Simulation summary

DFT-HSE06 gives Sr3CaO4 (space group Pm-3m) (remark: doubtful: it includes the strain energy of another functional's geometry) an enthalpy of mixing ΔH_mix from the Fm-3m end members SrO and CaO of 34.89 meV/atom.
RPA@r2SCAN gives SrCaO2 (space group P4/mmm) an enthalpy of mixing ΔH_mix from the Fm-3m end members SrO and CaO of 48.38 meV/atom.